Simulation summary

Hf2MoGa [P4/mmm] by r2SCAN => colour CIELAB (L*) 77, colour CIELAB (a*) 1, colour CIELAB (b*) 2, colour CIELAB (C*) 2
Sc2ZrNi3 [Cmmm] by r2SCAN => formation energy -0.42 eV/atom
Sr2CeNpAs4 [P2/m] by r2SCAN+rVV10 => electrons per atom (filled shells, As 4s) 1.6, band centre from the valence band top (filled shells, As 4s) -9.45 eV, electrons per atom (filled shells, As 4p) 4.1, band centre from the valence band top (filled shells, As 4p) -1.40 eV
Bi3CuO6 [P2/m] by r2SCAN => electron mass (along a) 1.8 m_e, electron mass (along b) 1.8 m_e, electron mass (normal to the ab plane) 17 m_e